Calculated properties

Formula; Case; Method; Remark; H_rel (298 K, separated reactants as zero) [kJ mol⁻¹]
post-reaction complex of the abstraction MoOF4 + SiH3 → MoOF3 + SiH3F in the gas phase; in the doublet electronic state; PW6B95-D3(BJ)//ωB97X-D3(BJ); not checked against measurements; -258.3